## tetragonal CoO5Sr3 in I4/mcm
r2SCAN+U results
bulk modulus B: 88 GPa

## orthorhombic Ag3Al in Pmmn
r²SCAN results
bulk modulus B: 109 GPa